Calculated properties

Task: estimate the HSE06 result for interstitial H near the interface of SiO2 on the polar faces of Al0.25Ga0.75N (1.5 Å into the amorphous SiO2 from interface 1, the metal face, (0001), of Al0.25Ga0.75N against SiO2, bonded to 1 N at charge +1, bonded to 1 Al at charge -1) (remark: one site in one model; shallow levels aren't counted; its depth differs with its charge).
Answer: thermodynamically stable charge state for E_F at the Al0.25Ga0.75N valence band maximum 1 e and stable charge state for the Fermi level at the Al0.25Ga0.75N conduction band minimum -1 e

Task: estimate the HSE06 result for a Ga vacancy near the interface of Si3N4 on the polar faces of Al0.25Ga0.75N (3.2 Å into the Al0.25Ga0.75N from interface 1, the metal face, (0001), of Al0.25Ga0.75N against Si3N4) (remark: one site in one model; shallow levels aren't counted; the defect moves or rebonds away from this site).
Answer: thermodynamically stable charge state for E_F at the Al0.25Ga0.75N valence band maximum 4 e and stable charge state for the Fermi level at the Al0.25Ga0.75N conduction band minimum -3 e